| Compound | Space group | Functional | Remark | Formation energy [eV atom⁻¹] | measured |
|---|---|---|---|---|---|
| MnFe<sub>3</sub> | P2/m, no. 10 | MACE-MPA-0 (machine-learned potential) | - | 0.05 | - |
| Mo<sub>2</sub>SeTe<sub>3</sub> | P3m1, no. 156 | LDA | doubtful: it includes the strain energy of another functional's geometry | -0.34 | - |
| KInS<sub>2</sub> | R-3m, no. 166 | PBE | - | -0.94 | - |
| MoWCo4 | P-6m2 | r2SCAN | doubtful: a missing or small moment may come from starting with too little spin, or none | 0.18 | - |
| AlIn<sub>3</sub>O<sub>6</sub> | R-3, no. 148 | r2SCAN | - | -2.17 | - |
| germania | Ima2, no. 46 | PBE | doubtful: it includes the strain energy of another functional's geometry | -1.54 | GeO2 (phase not stated): formation enthalpy = -580 kJ/mol (298 K) |
| SrHfO<sub>2</sub> | R3m, no. 160 | vdW-DF-C09 | - | -2.67 | - |
| HfTiCu<sub>2</sub>Ge<sub>2</sub> | Cmmm, no. 65 | PBE | - | -0.46 | - |